compound, theory, remark, electron barrier height [eV], hole barrier height [eV]
"CaSi on top of Si (110), with As segregation", r2SCAN with HSE06 band edges, this method failed a lab check: a barrier's change on adding atoms, 0.466, 0.653
cubic Ir (100) on a cubic LiF (100) substrate, r2SCAN+rVV10 with HSE06 band edges, this method failed a lab check: a barrier's change between two metals on one substrate, 6.54, 5.31